Calculations on initially bare Si(100), with buckled dimers (p(2×2)), after adsorbing 0.8 HBr per nm² (1.18 nm² cell) with r2SCAN+rVV10 (remark: this method missed its lab check on level shifts) yield a valence band edge of the slab, referenced to the vacuum level of -5.43 eV and a conduction band minimum of the slab relative to vacuum of -4.87 eV.